First-principles data

| crystal | symmetry | functional | remark | result |
|---|---|---|---|---|
| Ta2Ni3 | P4/nmm | SevenNet-l3i5 (machine-learned potential) | without LO-TO splitting | top zone-centre optical mode 268 1/cm |
| TiSn3S2Se4Te2 | P3m1 | SOGGA | - | N(E) within ~0.4 eV of E$_F$ 0.482 states/eV per atom |